Computed values

A Ga atom (bonded to 4 O; 3.84 Å from the defect) at an O vacancy holding one H (charge -1; as H on metal; the missing O was bonded to 3 Ga; nearest metals Ga at 2.0 Å, Ga at 2.2 Å, Ga at 2.2 Å, Ga at 3.4 Å and In at 3.5 Å) in indium gallium oxide (amorphous, 1 In per 5 Ga) was studied in r2SCAN (remark: not checked against measurements; a learned potential made the glass; it may ionize in a larger cell; metals trap two of the electrons, and in HSE06 such forms are almost never as stable as charge +1; without the cell's charged background, about 0.2 eV higher per unit of positive charge; with the core hole its sign may differ), where its initial-state Ga 1s core-level binding energy shift relative to the Ga average in the defect-free film equals 0.27 eV and its Ga 1s binding energy shift in the initial-state approximation, relative to the same atom without the defect equals -0.01 eV. Within rev-vdW-DF2, an antiparallel bilayer of GaSe-type AlSe on SnS2 midway between AbC AccA and AbC BaaB stacking (sites lettered from the bottom, anions in capitals, strained to a common lattice) (remark: not checked against measurements) is found to have an electrostatic potential difference (vacuum above minus vacuum below) of 121.9 mV. Within r²SCAN ΔSCF, a Ti atom (bonded to 1 O at 1.92 Å and 4 N at 2.00 to 2.29 Å; bonded to the added N; in the electrode's outer plane that the polarization points away from) at interstitial N (1.4 Å outside the electrode's outer plane that the polarization points away from) in a stack of o-Hf₀.₅Zr₀.₅O₂ layer with TiN(111) contacts on both sides and a surplus of 5.6 O atoms per nm² (remark: atoms' shifts narrowly missed their lab check; one small model of the interface; the oxide has a head-to-head domain wall; includes a wider rearrangement of the stack; atoms move off their sites) is found to have a Ti 2p chemical shift relative to the same atom in the absence of the defect of -0.14 eV. Within r²SCAN on HSE06 geometries, Hf_Al–Ge_Al in corundum (Al₂O₃) (charge -1, spin 1/2, about C3 symmetry, nucleus: O with 3 Al at 1.81 to 1.91 Å and 1 Ge at 2.01 Å, 2.01 Å from the atom with the most spin, mean of 3 alike) is found to have an oxygen-17 quadrupole coupling constant (QCC) of -1.84 MHz and a Voronoi spin population of the atom of 0.065 electrons. Within PW6B95-D3(BJ)//ωB97X-D3(BJ), the gas-phase oxidative addition RhH(CO)3 + GeH4 → RhH2(GeH3)(CO)3 (remark: the same calculation in ωB97M-V missed its lab check on transition metals' reaction enthalpies) is found to have a 298 K reaction enthalpy of -46.4 kJ/mol. Within HSE06-D3(BJ) on r²SCAN+rVV10 geometries, 1H-MoS₂ monolayer (free-standing) with one upper-face S replaced by O, plus one Cl atom (remark: r2SCAN+rVV10 missed the one such barrier measured; bonds of the sheet break open; new bonds form within the sheet; partly strain, at r2SCAN+rVV10's lattice constant) is found to have an energy at the translocation transition state referenced to the gas-phase atom of 6.00 eV, a transition-state energy for passing through the sheet, relative to ½ Cl₂ of 7.32 eV and a relative energy of the penetration transition state, pristine-sheet adatom reference of 6.80 eV. Within r²SCAN on HSE06 geometries, Al on Zr's site next to Ti on Hf's site in HfZrO4 in Pc (polar orthorhombic phase, Hf and Zr in alternate (001) planes, charge -2, spin 1/2, about C1 symmetry, nucleus: O with 1 Ti at 2.02 Å and 2 Zr at 2.03 to 2.15 Å, 2.02 Å from the atom with the most spin) is found to have an oxygen-17 quadrupole coupling constant (QCC) of 1.50 MHz and a Voronoi spin population of the atom of 0.001 electrons. The reaction Si-N + HCl → Si-Cl + H-N of one molecule with one Si-N bond in a-SiCN:H with 21 at.% H (modeled as Si₄₆N₃₂C₂₆H₂₈) (at the bond with the most stable TS found) was studied in rev-vdW-DF2 on r²SCAN+rVV10 geometries (remark: barely checked against measurements; the glass is a bond-switching model; this glass's gap and easiest reactions may be those of defects; probably about 0.2 eV too low, to judge by coupled cluster on molecules; the molecule may have easier ways to react; the attacked bond doesn't fully break), where its activation energy relative to the molecule's lowest-energy state next to the bond equals 0.20 eV. The reaction O-SiH2Me* + H2O → O-SiHMe(OH)* + H2 (co-reactant's ligand exchange; following O-H* + SiH3Me → O-SiH2Me* + H2; the grafted Si is bonded to one O of the surface) on amorphous SiO₂ with 4.1 × 10¹⁴ OH groups/cm² (simulation cell of area 1.45 nm²) was studied in HSE06-D3(BJ)//r²SCAN+rVV10 with a ωB97M-V cluster correction (remark: not checked against measurements; one patch of a glass that a learned potential made), where its binding energy of the reactant to the surface (negative if bound) equals -0.61 eV, its ΔE from infinitely separated reactants to infinitely separated products equals -1.21 eV, its reaction energy ΔEr before product desorption, referenced to the separated reactants equals -1.24 eV and its desorption energy E_des of the gaseous product equals 0.04 eV. Within r2SCAN, V_P–C_P in InP (in the q = +2 charge state) (remark: such values missed their lab check, which had only other elements; one k-point can split like atoms by about 0.3 eV) is found to have an In 3d XPS binding energy shift from the pristine host (initial-state approximation, one atom 5.0 Å away from the defect center) of 1.11 eV, an average change in phosphorus 2p binding energy from its perfect-crystal value for 4 atoms 5.4 Å from the defect center (initial-state approximation) of 0.21 eV, an average change in phosphorus 2p binding energy from its perfect-crystal value for 3 atoms 5.6 Å from the defect center (initial-state approximation) of 0.64 eV, a P 2p XPS binding energy shift from the pristine host (initial-state approximation, one atom 6.2 Å away from the defect center) of 0.20 eV and a P 2p XPS binding energy shift from the pristine host (initial-state approximation, one atom 6.4 Å away from the defect center) of 0.64 eV. Within HSE06 (relaxed in HSE06) + transition-state theory with r²SCAN prefactors, interstitial hydrogen in amorphous indium tungsten oxide (In:W = 5:1) (sample #5, 165 atoms) (remark: a learned potential made the glass; the activation energy is too high, to judge by measurements on In-Ga-Zn oxides) is found to have a log10 D (cm²/s) at 100 °C, EF at the CBM, with trapping in charge state -1 of -15.1, a log10 D (cm²/s) at 200 °C, EF at the CBM, with trapping in charge state -1 of -12.3, a log10 D (cm²/s) at 300 °C, EF at the CBM, with trapping in charge state -1 of -10.4 and a log10 D (cm²/s) at 400 °C, EF at the CBM, with trapping in charge state -1 of -9.1. A surface Hf atom (bonded to 5 O, and to O of the adsorbate; 1.7 Å below the adsorbate-free surface's top heavy atom) beside intact adsorbed MeOH on bare a-HfO₂ surface (surface coverage 0.84 nm⁻²) was studied in r²SCAN on r²SCAN+rVV10 geometries (remark: one small patch, and a learned potential made the glass; at best metastable, as a reacted form is lower), where its net Bader charge of the hafnium atom in the ground state equals 2.65 e and its Q_Bader of Hf (final state, incl. core-hole charge) equals 2.77 e. Within HSE06 on r²SCAN+rVV10 geometries, Ge,Ti-codoped polar orthorhombic ZrO₂ (Pca2₁) with 3.12% Ge and 3.12% Ti on the cation sites (zero external stress, single Zr₃₀GeTiO₆₄ SQS cell, concerted ferroelectric switching via tetragonal geometry) is found to have a theoretical band gap (at the transition state) of 4.88 eV. Within HSE06, migration of the vanadium interstitial in cubic Y₂O₃ (path: the lowest for long-range travel, charge +2) (remark: the supercell may bias an open shell's anisotropy; not checked against measurements) is found to have a minimum eigenvalue of ΔPij = Pij(saddle) − ⟨Pij(ground state)⟩, averaged over orientations, P being the elastic dipole tensor (positive for expansion) of -4.2 eV, a ΔP2 (ΔP1 ≤ ΔP2 ≤ ΔP3), principal values of the saddle-point elastic dipole minus the orientation-averaged ground-state dipole, positive = expansive of 7.2 eV and a maximum eigenvalue of the elastic dipole difference P_saddle − ⟨Pgs⟩, with ⟨ ⟩ the average over orientations (positive = expansive) of 10.4 eV. interstitial O near the interface of amorphous SiO2 on amorphous InGaZnO4 (model 2) (4.0 Å into the amorphous InGaZnO4 from interface 2, bonded to 2 In + 1 Zn at charge +1, bonded to 2 In + 1 Zn at charge -2) was studied in TASK (remark: one site in one model; the defect moves or rebonds away from this site; not converged with the cell's size; its depth differs with its charge; the same calculation in HSE06 missed its lab check), where its U_eff (q = 0) equals 1.13 eV and its U_eff (q = -1) equals -1.00 eV. Within DD-PBE0 on HSE06 geometries, the point defect Wᵢ in GaAs (q = +3, S = 3/2, approximately Td symmetry) is found to have a net spin magnetization summed over all As sites of 0.78 electrons, a net spin magnetization summed over all Ga sites of 0.29 electrons and a net spin magnetization summed over all W sites of 1.93 electrons. Within HSE06, interstitial O near SiO₂ on Si-strained Si₀.₇₅Ge₀.₂₅(110) (0.3 Å into the Si0.75Ge0.25 from interface 1, bonded to 2 Si at charge 0, bonded to 2 Si at charge -2, Fermi level at the VBM of Si0.75Ge0.25, against O2 molecules) (remark: one site in one model; its rebonding leaves an atom further out short of a bond; not checked against measurements) is found to have a formation energy of the -1 charge state of 0.10 eV. Within optB88-vdW//rev-vdW-DF2, the reaction SiF₂N(CH₃)₂* → N(CH₃)₂* + SiF₂* on Si/Ti-terminated C54-TiSi₂(131) (axes a < b < c) (remark: the same calculation in rev-vdW-DF2 missed its lab check) is found to have an activation barrier relative to the adsorbed reactant of 0.51 eV. Within LAK ΔSCF on r²SCAN geometries, an In atom (with a share of the trapped electrons; neighbours O at 2.14, 2.21, 2.22 and 2.32 Å; nearest metal In at 2.85 Å; 2.85 Å from the defect) at interstitial H (charge -1; as a hydroxyl; nearest metals Zn at 2.5 Å, In at 2.6 Å, In at 2.9 Å, In at 2.9 Å and In at 3.0 Å) in amorphous In-Zn oxide (In:Zn = 5:1) (remark: not checked against measurements; a learned potential made the glass; it may ionize in a larger cell; metals trap two of the electrons, and in HSE06 such forms are almost never as stable as charge +1; without the cell's charged background, about 0.2 eV higher per unit of positive charge) is found to have an In 3d binding energy relative to the average for indium in the defect-free film of -0.29 eV. the product complex of the gas-phase protolysis Hf(N(CH3)2)3Cp + HCOOH → Hf(N(CH3)2)2(HCOO)Cp + HN(CH3)2 (singlet state) was studied in ωB97X-D3(BJ), where its relative entropy at 298 K and 1 bar (vs. separated reactants) equals -203.7 J/(mol K) and its net Hirshfeld charge on the first reactant moiety equals 0.14 e. Within harmonic transition-state theory on r²SCAN+rVV10//rev-vdW-DF2, the reaction Al(N(CH3)2)Cl2* → Al(N(CH3)2)Cl* + Cl* on Al/Cu-terminated η2-CuAl(001) (axes b < c < a) (remark: the same calculation in rev-vdW-DF2 missed its lab check on barriers) is found to have a lg(k_fwd/s⁻¹) at 200 °C of 6.4, a lg(k_fwd/s⁻¹) at 300 °C of 7.5, a lg(k_fwd/s⁻¹) at 400 °C of 8.3, a 300 °C reverse rate constant per site at unit coverages, log10(k/s⁻¹) of 8.4 and a log10 of the probability of reaction per surface impingement from the gas at 300 °C of 0.0. polar orthorhombic (Pca21) ZrO2 with Ba on 6.25% of the cation sites and Nb on 12.5% of the cation sites (stress-free, one quasi-random Zr26Nb4Ba2O64 cell, lowest unconstrained path found for polarization reversal in 32 formula units) was studied in r²SCAN+rVV10 (remark: not checked against measurements), where its energy barrier to polarisation reversal, ΔEb equals 7.6 meV per formula unit. Within r²SCAN+rVV10, SiBr₄ adsorbed at the bare (100) face of cubic TaN, distorted (associative (non-dissociative) adsorption at 0.65 nm⁻²) (remark: partly dissociated, with a bond stretched by over 18%; the thin slab distorts; the surface is metastable, as it has a lower form; at best metastable, as a reacted form is lower in r2SCAN+rVV10) is found to have a surface deformation energy of 1.03 eV, a deformation energy of the adsorbate of 6.02 eV, an adsorbate-surface interaction energy E_int at the adsorbed geometry of -11.79 eV, an adsorption energy contribution from nonlocal vdW correlation of -0.78 eV, an adsorption ΔZPE of -0.02 eV and a top harmonic vibrational wavenumber of the adsorbate of 696 cm-1. Within r2SCAN, an O atom (bonded to 2 In and 1 Ga; 3.74 Å from the defect) at interstitial H (charge -1; as a hydroxyl; nearest metals Ga at 2.3 Å, Ga at 2.5 Å, Ga at 2.5 Å, Ga at 2.6 Å and In at 3.0 Å) in amorphous In-Ga oxide (In:Ga = 1:2) (remark: not checked against measurements; a learned potential made the glass; metals trap two of the electrons, and in HSE06 such forms are almost never as stable as charge +1; includes a lasting rearrangement of the glass; without the cell's charged background, about 0.2 eV higher per unit of positive charge; with the core hole its sign may differ) is found to have an initial-state O 1s core-level binding energy shift relative to the O average in the defect-free film of -0.02 eV and an O 1s binding energy shift in the initial-state approximation, relative to the same atom without the defect of -0.05 eV.